Compound & Space group & Case & Method & Remark & Surface energy γ [J/m²] & experiment \\
\hline
magnesium cadmium mercury telluride MgCdHgTe3 & Imm2, no. 44 & (0 1 0) surface plane, t_film = 9.2 Å & r²SCAN & - & 0.26 & - \\
Pb-Sn-Bi compound PbSnBi2 & P3m1, no. 156 & (11-20) surface plane, t_film = 10.1 Å & GGA-PBE & - & 0.29 & - \\
Fe-Pd compound FePd & R-3m, no. 166 & (10-10) surface plane, t_film = 3.9 Å & GGA-PBEsol & - & 2.00 & - \\
ordered W0.75Mo0.25(0 1 0) surface & Immm, no. 71 & t_film = 4.5 Å & GGA-PBE & - & 3.00 & - \\
fluorite-type CoSi2(1 1 1) surface & Fm-3m, no. 225 & t_film = 9.2 Å & LDA & doubtful: it includes the strain energy of another functional's geometry & 1.85 & - \\
Bi2O2Se(1 0 1) surface & I4/mmm, no. 139 & t_film = 7.4 Å & LDA & - & 0.58 & - \\
Lu2Al2GeSi(1 0 0) surface & Imm2, no. 44 & t_film = 5.9 Å & GGA-PBE & doubtful: it includes the strain energy of another functional's geometry & 1.09 & - \\
wurtzite MgO(11-20) surface & P6_3mc, no. 186 & t_film = 6.6 Å & revPBE+D3(BJ) & doubtful: it includes the strain energy of another functional's geometry & 1.95 & MgO (Fm-3m): mean surface energy 1 J/m² (298 K) \\
Na4OBr2(0 0 1) surface & I4/mmm, no. 139 & t_film = 14.5 Å & GGA-PBE & doubtful: it includes the strain energy of another functional's geometry & 0.11 & - \\
D022 TiAl3(1 0 0) surface & - & t_film = 7.6 Å & LDA & doubtful: it includes the strain energy of another functional's geometry & 2.15 & - \\
stishovite (SiO2) & P42/mnm & (001) surface, 5.3 Å film & non-SCC DFTB (tight binding) & - & 0.40 & SiO2 (phase not stated): mean surface energy 0.307 J/m² (silica) \\
Sn2SSe & R-3m & (11-20) surface, 8.3 Å film & PET-MAD-S 1.6 (machine-learned potential) & - & 0.12 & - \\
ThOSe(1 0 0) surface & P4/nmm, no. 129 & t_film = 6.0 Å & GGA-PBEsol & - & 1.22 & - \\
ordered NiGe0.5Si0.5(0 0 1) surface & P2_1/m, no. 11 & t_film = 17.3 Å & GGA-PBE & - & 1.34 & - \\
ruthenium nickel silicide RuNiSi4 & P4/mmm, no. 123 & (1 0 1) surface plane, t_film = 9.6 Å & MACE-MPA-0 (machine-learned potential) & - & 1.15 & - \\
zinc-blende MgSe(1 1 0) surface & F-43m, no. 216 & t_film = 4.2 Å & MACE-MPA-0 (machine-learned potential) & - & 0.38 & - \\